Crystal; Symmetry; System; Theory; Result
NiCuAl; P3m1, No. 156; Ge dopant on an Al site (Ge_Al), Ge doping level: 25%; GGA-PBEsol; "lattice parameter along the a axis 2.656 Å; c lattice constant 5.974 Å; mean dopant–neighbour distance over the 12 closest atoms 2.592 Å; per-atom volume change ΔV/V_0 0.440 %"
BeGeAs2; Cm, No. 8; -; GGA-PBE; "lattice parameter along the a axis 6.700 Å; b 3.868 Å; c lattice constant 6.687 Å; ρ 4.706 g cm⁻³; average nearest-neighbour interatomic distance 2.325 Å; avg. distance from As to its 4 NNs 2.384 Å"
AgHgAsS3; Cc, No. 9; Li dopant on a Hg site (Li_Hg), Li doping level: 16.7%; r²SCAN; "lattice parameter along the a axis 6.646 Å; b 11.36 Å; c lattice constant 7.831 Å; mean dopant–neighbour distance over the 4 closest atoms 2.522 Å; per-atom volume change ΔV/V_0 -1.986 %"
HfTi3Si8; Amm2, No. 38; -; r²SCAN; "lattice parameter along the a axis 7.166 Å; b 3.565 Å; c lattice constant 13.83 Å"